Computed values

Crystal  System  Functional  d(C_ads–Ru_surf), shortest [Å]  d(O_ads–Ru_surf), shortest [Å]  max. C-H bond length (adsorbate) [Å]  C–C bond length in the adsorbate [Å]  C–O bond distance in the adsorbate [Å]  O–H bond distance in the adsorbate [Å]
CH$_3$CHOH adsorbed on ethylbenzene-precovered Ru(0001) (1.3 PhEt/nm²)  1.59 nm² cell, PhEt: ethylbenzene  rev-vdW-DF2  2.14  2.25  1.11  1.52  1.49  0.99